| formula | method | remark | result |
|---|---|---|---|
| hexagonal Mg (0001)/monoclinic Y2GeO5 (20-1) interface | r²SCAN+rVV10 | this method failed a lab check: work of separation | work of separation W_sep 0.864 J/m² |
| cubic CaO (100)/ε-GaSe (0001) interface | r²SCAN+rVV10 | - | work of separation W_sep 0.352 J/m²; minimum interfacial distance 3.24 angstrom; interface dipole barrier -0.0936 eV |
| Pm-3m TmMg(100) on Fm-3m TiN(100) | r²SCAN+rVV10 | - | work of separation W_sep 2.00 J/m²; minimum interfacial distance 2.28 angstrom; contact potential V_c 0.330 eV |
| hexagonal Li3As (0001)/trigonal SnS2 (0001) interface | r²SCAN+rVV10 | - | work of separation W_sep 0.563 J/m²; minimum interfacial distance 2.48 angstrom; interface dipole barrier -2.28 eV |